Calculated properties

Calculations on a substitutional molybdenum impurity at the indium site in bixbyite indium sesquioxide (charge +1, spin 1, on the In site with 6 O at a mean 2.19 Å, about C2 symmetry, nucleus: In with 6 O at 2.17 to 2.27 Å, 3.38 Å from the atom with the most spin, mean of 2 alike) with HSE (remark: the isotropic part lacks core polarization) yield an A_iso(¹¹⁵In) of 104 MHz and an axial component of the ¹¹⁵In hyperfine tensor, (A∥ − a_iso)/2 of 1.55 MHz.